1. famatinite-type Cu3AsSe4, P_Cu center (site 2 of 2), sublattice concentration 1/12: vdW-DF3-opt2 density of states N(E) averaged over approximately E_F ± 0.4 eV 0.424 states/eV per atom
2. HgCaO2 (R-3m), (11-20) slab, 7.1 Å thick film: r²SCAN+SOC electron affinity 2.28 eV